DFT results

At the AM05 level, the Pt-In compound Pt₇In₃ (C2/m, monoclinic) (-0.8% uniaxial strain parallel to [010]) shows a DOS within ~0.2 eV of EF of 0.549 states/eV per atom. At the r2SCAN+D3(BJ) level, FeN₃O₃Br (P6₃mc, hexagonal) shows an atomic volume of 17.4 Å3/atom. At the vdW-DF level, the Ti-W-Al compound TiW₂Al₆ (C222, orthorhombic) (under 9 GPa) shows a theoretical energy band gap of 0.00 eV. At the HSE06 level, SrBaH₂Br₄ (P1, triclinic) (P1 site ordering, fraction of unlike pairs = 58%) shows an E − E(Pm ordering) of 5.068 meV/atom. According to r2SCAN+D3(BJ), vanadium bromide (VBr₃) (C2/m, monoclinic) (FM state) has a heat of formation of -1.35 eV atom⁻¹. When VBr3 (BiI3 type, R-3) is measured, the formation enthalpy is -447 kJ/mol. According to HISS, the Pt-In compound Pt₇In (Fm3̄m, cubic) has a theoretical energy band gap of 0.00 eV. At the PBEsol level, barium lanthanum manganese oxide (BaLaMnO₄) (I4mm, tetragonal) shows a heat of formation of -2.73 eV atom⁻¹. According to PBEsol, Ti2GaC (R3m) (remark: without LO-TO splitting) has a maximum zone-center phonon frequency (no LO-TO splitting) of 669 cm-1. According to HSE06+D3, Ne (Im3̄m, cubic) (under 1.5 GPa) has a theoretical Eg^dir of 15.02 eV. In the lab, Ne (solid, Fm-3m) at ambient pressure shows a band gap of 21.4 eV (between occupied and unoccupied single-particle bands). According to r2SCAN, Ru₂LaGeSi (I4mm, tetragonal) (under biaxial strain of +1.5% in the (001) plane) has an ε⊥ (normal to the (001) plane) of -1.236 %. According to MACE-MPA-0 (machine-learned potential), MgCd₅S₅Te (P3m1, trigonal) (remark: without LO-TO splitting) has a maximum zone-center phonon frequency (no LO-TO splitting) of 320 cm-1. At the r2SCAN level, potassium vanadium selenide (KVSe₂) (P6₃/mmc, hexagonal) shows a reciprocal of the direction-averaged inverse hole effective mass of 1.045 m_0, a polycrystalline shear modulus in the Voigt-Reuss-Hill approximation of 40.19 GPa, a Hill Young's modulus EH of 98.53 GPa, a c11 of 110.0 GPa and a c12 of 38.53 GPa.